low-cristobalite SiO2 (101) facet carrying trimethylsilyloxy groups at 2.4/nm² and OH at 2.4/nm², C atom (in C2H4O; bonded to H, O and C, and to C of the surface) of reacted MeCHO (turned into C3H7O (with CH3 from the slab, on Si)), adsorption density 0.61 nm⁻²
functional: r2SCAN ΔSCF on r2SCAN+rVV10 geometries
remark: not checked against measurements; one of several forms of this termination; other products may be lower
core-level C 1s binding-energy shift (relative to C bonded to H, O and C in gaseous MeCHO): -2.43 eV
initial-state part of the C 1s shift (relative to C bonded to H, O and C in gaseous MeCHO): -0.86 eV
final-state (screening) part of the C 1s shift (relative to C bonded to H, O and C in gaseous MeCHO): -1.57 eV

Ru(0001)-p(2×2)-O (θ = 1/4, hcp sites), C atom (bonded to 2 H, C and S) of intact adsorbed EtSH, adsorption density 0.99 nm⁻²
functional: RPBE ΔSCF on r2SCAN+rVV10 geometries
remark: not checked against measurements
core-level C 1s binding-energy shift (relative to C bonded to 2 H, C and S in gaseous EtSH, after adding the adsorbate-free surface's work function): -1.54 eV

pristine (0001) facet of α-phase Al2O3, C atom (bonded to 3 H and N; one of 4 alike) of intact adsorbed W(NtBu)2(NMe2)2, adsorption density 0.73 nm⁻²
functional: PBEsol ΔSCF on r2SCAN+rVV10 geometries
remark: not checked against measurements
core-level C 1s binding-energy shift (relative to C bonded to 3 H and N in gaseous W(NtBu)2(NMe2)2): -0.05 eV

0.5 ML O(3-fold hollow)/Mo(110)-(2×1), C atom (bonded to 2 H, C and S) of intact adsorbed EtSH, adsorption density 0.89 nm⁻²
functional: PBEsol ΔSCF on r2SCAN+rVV10 geometries
remark: not checked against measurements; at best metastable, as a reacted form is lower
core-level C 1s binding-energy shift (relative to C bonded to 2 H, C and S in gaseous EtSH, after adding the adsorbate-free surface's work function): -0.99 eV

unpassivated silicon (100) in the p(2×2) tilted-dimer structure, C atom (bonded to H, 2 C and Mg; one of 4 alike) of intact adsorbed MgCp2, adsorption density 0.85 nm⁻²
functional: HSE06 ΔSCF on r2SCAN+rVV10 geometries
remark: not checked against measurements; partly dissociated, with a bond stretched by over 18%; less sure, as electrons probably drifted into a level that the hole pulls down
ΔE_B(C 1s) relative to C bound to H, 2 C and Mg in the free Mg(C5H5)2 molecule: -0.07 eV